Calculations on YCoGe (Pnma) with r2SCAN meta-GGA yield a heat of formation of -0.63 eV atom⁻¹.
With r2SCAN meta-GGA, we obtain for Pd2FeMn (I4/mmm) a site magnetic moment (max.) of 4.09 μ_B, a saturation magnetic polarisation Js of 0.00 T, a modulus of the electron spin polarization P(EF) of 0.0 % and an energy by which FM order is favored over the best competing order of -72.5 meV per magnetic atom.
With r2SCAN meta-GGA, we obtain for Fe3K2S4 (Ibam) a site magnetic moment (max.) of 3.27 μ_B, a saturation magnetic polarisation Js of 0.00 T and an energy by which FM order is favored over the best competing order of -113 meV per magnetic atom.
With r2SCAN meta-GGA, we obtain for FeMnRbS3 (Pnna) a magnetic moment per atom of 0.00 μB per atom.
Calculations on VCsF3 (R-3m) with r2SCAN meta-GGA yield a magnetic moment per atom of 0.00 μB per atom.
With r2SCAN+rVV10, we obtain for CoAuSe2Br4 (Cc) a ρ of 5.61 g/cm^3, an energy above the convex hull of competing phases of 80 meV/atom and an energy of cohesion of 2.77 eV atom⁻¹.
Calculations on manganese tetrafluoride (I4_1/a) (species: F2, floor: F2 1.2) with r2SCAN meta-GGA yield an energy cost of F2 loss of 2.99 eV per molecule and a relative mass loss Δm/m0 for the first F2 release step of 14.5 %.
Calculations on PtPdI4 (P4_2/m) with HSE06 hybrid DFT yield a theoretical minimum direct energy gap of 1.53 eV.